| crystal | symmetry | method | remark | energy relative to the composition-weighted average of Pb2HfZrO6 and Pb2HfSnO6 in their Pmm2 forms [meV per atom] |
|---|---|---|---|---|
| Pb4Hf2ZrSnO12 | Amm2 | PBEsol0 | doubtful: it includes the strain energy of another functional's geometry | -5.392 |